compound  symmetry  case  method  result
Rh2Ni3  Immm  (001) surface, 6.4 Å film  PBEsol+DMFT  largest lasting moment of a d shell in the paramagnet 0.509 μB; largest instantaneous moment of a d shell 1.260 μB; mass enhancement of the quasiparticles 2.107
(1 1 0) NbNi2Al surface  No. 123  13.7 Å slab  PBEsol+DMFT  largest lasting moment of a d shell in the paramagnet 0.199 μB; largest instantaneous moment of a d shell 1.794 μB; mass enhancement of the quasiparticles 1.256
La5CoAu2  No. 55  -  PBEsol+DMFT  largest lasting moment of a d shell in the paramagnet 0.070 μB; largest instantaneous moment of a d shell 1.413 μB; mass enhancement of the quasiparticles 1.021
chalcopyrite CuAlS2  -  titanium-for-aluminum substitution (Ti_Al), 1 out of 8  PBEsol+DMFT  largest lasting moment of a d shell in the paramagnet 1.018 μB; largest instantaneous moment of a d shell 1.545 μB
MnFe9CoPt  No. 99  neutral iron vacancy (V_Fe) (site 1 of 6), 24-atom supercell  PBEsol+DMFT  largest lasting moment of a d shell in the paramagnet 3.059 μB; largest instantaneous moment of a d shell 3.367 μB
Ti6NO2  No. 162  neutral oxygen vacancy (V_O), 27-atom supercell  PBEsol+DMFT  largest lasting moment of a d shell in the paramagnet 0.118 μB; largest instantaneous moment of a d shell 1.606 μB
TiHg  No. 123  -  PBEsol+DMFT  largest lasting moment of a d shell in the paramagnet 0.693 μB; largest instantaneous moment of a d shell 1.829 μB; mass enhancement of the quasiparticles 1.749
AgCrO3F  No. 12  -  PBEsol+DMFT  largest lasting moment of a d shell in the paramagnet 0.000 μB; largest instantaneous moment of a d shell 1.694 μB
CoIn2  -  (101) film, about 8 Å thick  PBEsol+DMFT  largest lasting moment of a d shell in the paramagnet 0.375 μB; largest instantaneous moment of a d shell 1.448 μB; mass enhancement of the quasiparticles 1.506
CrAuSe4  No. 10  -  PBEsol+DMFT  largest lasting moment of a d shell in the paramagnet 3.242 μB; largest instantaneous moment of a d shell 3.458 μB
HfTi2Ga2  No. 127  -  PBEsol+DMFT  largest lasting moment of a d shell in the paramagnet 0.195 μB; largest instantaneous moment of a d shell 1.652 μB; mass enhancement of the quasiparticles 1.146
VMoSe3Te  No. 44  -  PBEsol+DMFT  largest lasting moment of a d shell in the paramagnet 0.648 μB; largest instantaneous moment of a d shell 1.900 μB; mass enhancement of the quasiparticles 1.523
Mg2NiO4  No. 74  gold-for-nickel substitution (Au_Ni), 1 out of 8  PBEsol+DMFT  largest lasting moment of a d shell in the paramagnet 0.519 μB; largest instantaneous moment of a d shell 1.246 μB
(1 0 0) CaPdPtGe2 surface  No. 129  4.3 Å slab  PBEsol+DMFT  largest lasting moment of a d shell in the paramagnet 0.000 μB; largest instantaneous moment of a d shell 0.652 μB; mass enhancement of the quasiparticles 1.003
FeBi2  No. 140  tin-for-bismuth substitution (Sn_Bi), 1 out of 16  PBEsol+DMFT  largest lasting moment of a d shell in the paramagnet 2.077 μB; largest instantaneous moment of a d shell 2.446 μB
(1 0 0) Ca4Rh2Zn3 surface  No. 12  14.5 Å slab  PBEsol+DMFT  largest lasting moment of a d shell in the paramagnet 0.017 μB; largest instantaneous moment of a d shell 0.920 μB; mass enhancement of the quasiparticles 1.014
Mn3PtS8  No. 166  neutral antisite platinum on the sulfur sublattice (Pt_S) (next to 3 Mn), 24-atom supercell  PBEsol+DMFT  largest lasting moment of a d shell in the paramagnet 3.269 μB; largest instantaneous moment of a d shell 3.492 μB
MnFePtNi3  No. 99  -  PBEsol+DMFT  largest lasting moment of a d shell in the paramagnet 3.360 μB; largest instantaneous moment of a d shell 3.554 μB
La2Ni3Si2  C2/m  -  PBEsol+DMFT  largest lasting moment of a d shell in the paramagnet 0.048 μB; largest instantaneous moment of a d shell 1.006 μB; mass enhancement of the quasiparticles 1.141
Mg3Ni2Ga  No. 227  -  PBEsol+DMFT  largest lasting moment of a d shell in the paramagnet 0.035 μB; largest instantaneous moment of a d shell 0.920 μB
FeCo3PtNi3  No. 166  -  PBEsol+DMFT  largest lasting moment of a d shell in the paramagnet 2.571 μB; largest instantaneous moment of a d shell 2.783 μB
KAgRuF6  P312  -  PBEsol+DMFT  largest lasting moment of a d shell in the paramagnet 1.874 μB; largest instantaneous moment of a d shell 2.083 μB
(1 1 0) Ag2V2TiS6 surface  No. 12  9.5 Å slab  PBEsol+DMFT  largest lasting moment of a d shell in the paramagnet 0.645 μB; largest instantaneous moment of a d shell 1.879 μB; mass enhancement of the quasiparticles 1.516
V5Mn6Ga  No. 12  tantalum-for-vanadium substitution (Ta_V) (site 2 of 3), 1 out of 10  PBEsol+DMFT  largest lasting moment of a d shell in the paramagnet 0.684 μB; largest instantaneous moment of a d shell 2.156 μB